DFT results

[GW (G₀W₀@PBE)] Al2 In1 P3 [P3m1]: calculated band gap = 1.91 eV
[DFT-LDA] stannite Cu2CdSnSe4 [I-42m], +0.5% biaxial strain in the (001) plane: calculated band gap = 0.00 eV; vs measured: unstrained Cu2CdSnSe4 (tetragonal, I-42m): band gap 0.96 eV
[DFT (PBE)] In2 Se4 Zn1 [I4̄], (001) biaxial strain, ε = -2%: calculated band gap = 0.93 eV; vs measured: unstrained In2 Se4 Zn1 (defect chalcopyrite, I-4): band gap 1.82 eV (photoelectric)
[HSE06@PBE] Li4AlGa3O8 [P1], -1.2% biaxial strain in the (001) plane: calculated band gap = 5.48 eV